| crystal | symmetry | system | functional | remark | result |
|---|---|---|---|---|---|
| Ta2C | P-3m1 | Sc migration by the vacancy mechanism, on Ta's site, paired with a vacancy of Ta | PBEsol on r2SCAN geometries | the same calculation in r2SCAN missed its lab check | Q at fixed vacancy concentration 3.07 eV |
| amorphous InZnO_x (In/Zn = 1/1) | - | O atom (bonded to 1 In and 3 Zn; 3.43 Å from the defect) at an O vacancy (charge 0; the missing O was bonded to 1 In and 2 Zn; nearest metals In at 1.2 Å, Zn at 1.8 Å, Zn at 1.8 Å, In at 3.4 Å and Zn at 3.5 Å) | r2SCAN | such values missed their lab check; a learned potential made the glass | C_Q (e²qQ/h) of ¹⁷O -2.09 MHz; η (EFG) 0.68 |